DFT results

- palladium nickel boride PdNi2B in Cmcm, No. 63, ε_biax = -1% in the (001) plane: SCAN DOS within ~0.2 eV of EF 0.587 states/eV per atom
- neodymium copper silicide NdCuSi in P4/nmm, No. 129: BEEF-vdW (remark: doubtful: the cell isn't fully relaxed) DOS within ~0.2 eV of EF 2.058 states/eV per atom, spin polarization P close to the Fermi level 80.87 %, maximum local spin moment 3.229 μB
- zirconium germanide Zr2Ge in P4/nmm, No. 129: PBEsol+SOC DOS within ~0.2 eV of EF 0.660 states/eV per atom
- Ti4CN in Cmmm, No. 65, in the Hf4CN lattice: optB88-vdW DOS within ~0.2 eV of EF 0.768 states/eV per atom
- Ta2PdSb3 in P-4m2, on the lattice of Hf2PdSb3: GGA-PBEsol DOS within ~0.2 eV of EF 0.719 states/eV per atom, G_Hill 48.42 GPa, Hill Young's modulus EH 125.2 GPa, elastic constant C11 138.0 GPa, elastic constant C12 82.93 GPa, elastic constant C13 70.91 GPa
- tantalum(IV) sulfide in P42/mnm, No. 136: HISS+SOC DOS within ~0.2 eV of EF 0.406 states/eV per atom
- CaCd in Pnma, on the lattice of CaZn: r²SCAN DOS within ~0.2 eV of EF 0.712 states/eV per atom
- zirconium oxide Zr3O in R-3c, No. 167, ε_biax = +2% in the (11-20) plane: r²SCAN DOS within ~0.2 eV of EF 0.407 states/eV per atom, strain energy per atom 8.916 meV per atom, mean in-plane normal stress in the tension-positive convention 3.674 GPa
- NbRh7 intermetallic in Fm-3m, No. 225: DFT-LDA DOS within ~0.2 eV of EF 1.043 states/eV per atom
- Ta4CoFe3 intermetallic in P4/mmm, No. 123: GGA-PBEsol DOS within ~0.2 eV of EF 0.821 states/eV per atom, spin polarization P close to the Fermi level 46.49 %, G_Hill 69.29 GPa, Hill Young's modulus EH 189.5 GPa, elastic constant C11 329.7 GPa, elastic constant C12 198.2 GPa
- Ca3Cd2AsP3 in Cm, No. 8: BEEF-vdW DOS within ~0.2 eV of EF 0.076 states/eV per atom
- Fe2NiSn intermetallic in P4/mmm, No. 123: HSE DOS within ~0.2 eV of EF 0.330 states/eV per atom, spin polarization P close to the Fermi level -30.42 %, G_Hill 62.58 GPa, Hill Young's modulus EH 162.0 GPa, elastic constant C11 192.8 GPa, elastic constant C12 144.8 GPa